First-principles data

Zr-Au-Ga compound ZrAuGa (P-6m2, no. 187), (11-20) face, 8.7 Å film by HSE06 hybrid DFT (remark: doubtful: it includes the strain energy of another functional's geometry) → surface energy σ 1.8 J m-2
Fe-Pt-Ni compound Fe2PtNi (R-3m, no. 166), (10-10) face, 6.0 Å film by PET-OMat-S (machine-learned potential) → surface energy σ 2.1 J m-2
Hf-Au compound HfAu5 (Cmmm, no. 65), (100) face, 13.0 Å film by PET-OMat-S (machine-learned potential) → surface energy σ 0.9 J m-2
V-Ru-Ag compound VRuAg2 (P4/nmm, no. 129), (101) face, 8.6 Å film by rev-vdW-DF2 (remark: doubtful: it includes the strain energy of another functional's geometry) → surface energy σ 2.0 J m-2
strontium lanthanum copper antimonide (SrLaCu2Sb2) (P-3m1, no. 164), (11-20) face, 6.6 Å film by MACE-MPA-0 (machine-learned potential) → surface energy σ 0.8 J m-2
MgMoN2 (P63/mmc), (11-20) surface, 5.8 Å film by r2SCAN meta-GGA → surface energy σ 3.3 J m-2
Ta-Co-In compound TaCo2In (Fm-3m, no. 225), (110) face, 4.3 Å film by PBEsol+SOC (remark: doubtful: it includes the strain energy of another functional's geometry) → surface energy σ 1.9 J m-2
Mg-Pd-Au compound Mg3PdAu (Cmcm, no. 63), (001) face, 9.4 Å film by r²SCAN+rVV10 (remark: doubtful: it includes the strain energy of another functional's geometry) → surface energy σ 1.2 J m-2
Ga3NPSb (P3m1), (11-20) surface, 3.7 Å film by DFT-LDA (remark: doubtful: it includes the strain energy of another functional's geometry) → surface energy σ 0.3 J m-2
SrAg2GaSn (Imm2), (010) surface, 6.7 Å film by r²SCAN+SOC → surface energy σ 0.8 J m-2
Au6Ag5Sn (C2/m), (010) surface, 13.1 Å film by vdW-DF-C09 (remark: doubtful: it includes the strain energy of another functional's geometry) → surface energy σ 1.6 J m-2
Co-Pd compound Co2Pd (P-62m, no. 189), (10-10) face, 7.8 Å film by HSEsol (remark: doubtful: it includes the strain energy of another functional's geometry) → surface energy σ 1.7 J m-2
Co-Pt-Ni compound Co2Pt4Ni3 (C2/m, no. 12), (100) face, 12.2 Å film by r2SCAN meta-GGA → surface energy σ 2.1 J m-2
Y2Au2Sn (P42/mnm), (101) surface, 10.7 Å film by PET-MAD-S 1.6 (machine-learned potential) → surface energy σ 1.0 J m-2
Mn-Rh-In compound MnRh5In4 (P4/mmm, no. 123), (110) face, 8.9 Å film by HSE06 hybrid DFT (remark: doubtful: it includes the strain energy of another functional's geometry) → surface energy σ 1.5 J m-2
Zn2NBr (Pna21, no. 33), (100) face, 6.2 Å film by r2SCAN meta-GGA → surface energy σ 0.5 J m-2
Mo-Ni compound MoNi4 (I4/m, no. 87), (101) face, 8.9 Å film by DFT (PBEsol) → surface energy σ 3.1 J m-2
Ta-Mo compound TaMo (P4mm, no. 99), (110) face, 9.0 Å film by PET-MAD-S 1.6 (machine-learned potential) → surface energy σ 2.9 J m-2
Sc2S2Te (Immm, no. 71), (010) face, 7.6 Å film by DFT (PBEsol) → surface energy σ 0.4 J m-2
Y-Rh-In compound Y3Rh2In (P4/mmm, no. 123), (110) face, 9.5 Å film by DFT-LDA (remark: doubtful: it includes the strain energy of another functional's geometry) → surface energy σ 1.3 J m-2
Ca-Ru-Sn compound CaRuSn (P4/nmm, no. 129), (100) face, 6.8 Å film by DFT-LDA (remark: doubtful: it includes the strain energy of another functional's geometry) → surface energy σ 1.3 J m-2
lead gold iodide (Pb2AuI7) (P-1, no. 2), (100) face, 4.3 Å film by HSE06 hybrid DFT → surface energy σ 0.0 J m-2
PdCu5 (Cmmm), (100) surface, 7.3 Å film by SevenNet-l3i5 (machine-learned potential) → surface energy σ 1.5 J m-2
Ag-In-Bi compound AgInBi (F-43m, no. 216), (110) face, 4.8 Å film by HSE03 (remark: doubtful: it includes the strain energy of another functional's geometry) → surface energy σ 0.4 J m-2
PtSeTe (P21/m, no. 11), (010) face, 3.9 Å film by DFT (PBEsol) → surface energy σ 0.7 J m-2
IrPt4Pd3 (I4/mmm), (100) surface, 7.8 Å film by r2SCAN meta-GGA (remark: doubtful: the cells may differ in a second way, such as a distortion that only some of them made, so their differences needn't come from the stated change) → surface energy σ 2.1 J m-2
La6GeTe5 (C2/m, no. 12), (010) face, 6.7 Å film by r2SCAN meta-GGA → surface energy σ 0.7 J m-2
Hf-Pd-Ag-In compound HfPdAgIn (F-43m, no. 216), (110) face, 11.6 Å film by DFT-LDA (remark: doubtful: it includes the strain energy of another functional's geometry) → surface energy σ 1.6 J m-2
HgSbAs (R3m, no. 160), (11-20) face, 9.7 Å film by HSE06 hybrid DFT (remark: doubtful: it includes the strain energy of another functional's geometry) → surface energy σ 0.0 J m-2
SrRu2Ge2 (I4/mmm), (101) surface, 11.9 Å film by OFR2 (remark: doubtful: it includes the strain energy of another functional's geometry) → surface energy σ 1.7 J m-2
AuCuCs2Cl2Br4 (I4/mmm, no. 139), (100) face, 7.5 Å film by HSE06 hybrid DFT → surface energy σ 0.1 J m-2
Pu-Ta-Rh compound Pu2TaRh9 (P-3m1, no. 164), (0001) face, 13.6 Å film by DFT (PBEsol) → surface energy σ 2.0 J m-2